With DFT (PBEsol), we obtain for the (100) surface of ScIn2AlN4 (I-4) (4.8 Å film) an IP of 4.38 eV.

Calculations on MgLaRhSi<sub>2</sub> (100) (I-4m2, no. 119) (4.1 Å film) with HSE06 hybrid DFT yield a computed energy band gap of 0.00 eV.

Calculations on Sc2TiRu3Si3 (Amm2) with r²SCAN+rVV10 yield an E<sub>f</sub> of -0.96 eV atom⁻¹.

With r2SCAN meta-GGA, we obtain for a neutral Ti vacancy (next to 6 Au, 6 Ti and 2 Zr) in ordered Zr<sub>0.25</sub>Ti<sub>0.75</sub>Au (P4mm, no. 99) (32-atom cell, from the pure elements) a ΔE<sub>f</sub> of 2.74 eV.

With SOGGA, we obtain for TiNb2Pt (P42/mmc) a near-Fermi-level density of states (DOS, window half-width ≈ 0.4 eV) of 0.862 states/eV per atom.

Calculations on BaSrIn (110) (F-43m, no. 216) (11.5 Å film) with HSE03 yield a computed energy band gap of 0.00 eV.

With MACE-MPA-0 (machine-learned potential), we obtain for YInSe3 (P21/m) a mean atomic volume of 32.1 Å^3/atom.

Calculations on a Sn dopant on an Y site in YInSe<sub>2</sub> (R-3m, no. 166) (1 in 7) with HSE06 hybrid DFT yield a computed largest E<sub>g</sub> near the Fermi energy of 1.002 eV and a computed energy gap between occupied and unoccupied states of 0.000 eV.

With HSE06 hybrid DFT, we obtain for the (10-10) surface of Sc3PdAl3Si2 (P-62m) (17.1 Å film) a computed energy band gap of 0.00 eV.

Calculations on a neutral P vacancy (next to 4 Al) in GaAl<sub>4</sub>P<sub>2</sub>As<sub>3</sub> (Imm2, no. 44) (30-atom cell) with DFT (PBEsol) (remark: doubtful: the moment doesn't fit the electron count, so bands are partly filled on this k-mesh) yield a total magnetic moment per cell of 0.547 Bohr magnetons and a highest spin moment of any atom of 0.029 Bohr magnetons.

Calculations on Mg2Pb3S3Se2 (R-3m) with r2SCAN meta-GGA yield a directional harmonic mean hole mass ⟨1/m<sub>h</sub>*⟩⁻¹ of 0.265 m_0.

Calculations on ScPtIn<sub>2</sub> (100) (I4/mmm, no. 139) (9.0 Å film) with DFT (PBEsol) yield a surface energy γ of 1.02 J m-2.

With DFT (PBEsol), we obtain for an Al dopant on a Ge site in Hf<sub>3</sub>GeCN (P-3m1, no. 164) (1 in 6) a near-Fermi-level density of states (DOS, window half-width ≈ 0.4 eV) of 0.289 states/eV per atom.

Calculations on a neutral Te vacancy (3-fold site) in Ag2Te2Se (P-1) (30-atom cell) with r2SCAN meta-GGA yield a computed energy gap between occupied and unoccupied states of 0.000 eV.

With DFT-LDA, we obtain for Rh3Ni4 (I4/mmm) a computed energy band gap of 0.00 eV.

Calculations on a W dopant on a Cu site in Cu<sub>3</sub>AsS<sub>4</sub> (P-43m, no. 215) (1 in 12) with PET-OMat-S (machine-learned potential) yield a ΔE<sub>sub</sub> of 0.12 eV.